First-principles data

HSE06 predicts that a substitutional yttrium atom (Y_Ge) in α-germanium (at the measured lattice, charge 0, spin 1/2, about C3v symmetry, nucleus: Ge with 4 Ge at 2.43 to 2.61 Å and 1 Y at 2.92 Å, 5.68 Å from the atom with the most spin, mean of 3 alike) (remark: this charge is never the stable one; probably depends on the cell's size; sensitive to the k-mesh; the isotropic part lacks core polarization) has an isotropic hyperfine coupling A_iso of the ⁷³Ge nucleus of -6.51 MHz and a b(⁷³Ge) (hyperfine tensor with A∥ = a + 2b) of -1.90 MHz.
r2SCAN on HSE06 geometries predicts that a selenium substitutional on silicon (Se_Si) in zinc-blende SiGe (an ordered alloy, charge +1, spin 1/2, about Td symmetry, nucleus: Ge with 4 Si at 2.40 Å, 6.6 Å from the atom with the most spin, mean of 12 alike) (remark: the isotropic part lacks core polarization) has an isotropic hyperfine coupling A_iso of the ⁷³Ge nucleus of -2.52 MHz and a b(⁷³Ge) (hyperfine tensor with A∥ = a + 2b) of 0.00 MHz.